At the r2SCAN+rVV10 level, Ta(NtBu)(NEt2)3 adsorbed on Si(100)-(2×1), with one F on each dimer atom (coverage 0.42 per nm², reacted: TaC16H39N4F (with F from the surface, on Si)) (remark: not checked against measurements; other products may be lower) shows an E_ads for reactive adsorption from the gas phase (negative if exothermic) of -1.51 eV.